Calculated properties

[r2SCAN meta-GGA] potassium oxide (KO2) [C2/c, no. 15]: largest sphere-integrated spin magnetisation = 0.32 Bohr magnetons, energy difference E_non-AM − EAM between the most stable non-altermagnetic and altermagnetic orders = -0.4 meV per magnetic atom
[r2SCAN meta-GGA] Mg4ZrNb3N8 [R-3m]: nearest-neighbour Nb–N distance = 2.17 Å, nearest-neighbour Mg–N distance = 2.20 Å, nearest-neighbour Zr–N distance = 2.20 Å
[r2SCAN meta-GGA] Ru6ZnGa5 intermetallic [Cmmm, no. 65]: net magnetization = 0.20 μ_B/atom
[r2SCAN+rVV10] C20H20Br4I2N4 [P-1, no. 2]: second-order elastic constant C45 = 2.4 GPa, second-order elastic constant C46 = 3.0 GPa, second-order elastic constant C56 = -2.5 GPa
[r2SCAN meta-GGA] Ni4Sb3As [P-6m2]: mean Bader basin volume V_Bader of Ni = 12.4 Å³, mean Bader basin volume V_Bader of Sb = 20.9 Å³, mean Bader basin volume V_Bader of As = 19.1 Å³
[r2SCAN meta-GGA] Ca2Cu2Ga intermetallic [Immm, no. 71]: number of 3d electrons per copper atom in filled states = 9.8, copper 3d band centre (filled states only, Fermi level at zero) = -3.08 eV, number of 4s electrons per gallium atom in filled states = 1.5, gallium 4s band centre (filled states only, Fermi level at zero) = -6.21 eV, number of 4p electrons per gallium atom in filled states = 3.4, gallium 4p band centre (filled states only, Fermi level at zero) = -1.96 eV
[r2SCAN+U] rubidium cerium fluoride (Rb3CeF6) [Fm-3m, no. 225]: E_VBM − E_VBM(opposite spin) = 4.75 eV, E_CBM(opposite spin) − E_CBM = 0.02 eV
[r2SCAN meta-GGA] BaSrZn2 intermetallic [P4/mmm, no. 123]: theoretical bandgap = 0.00 eV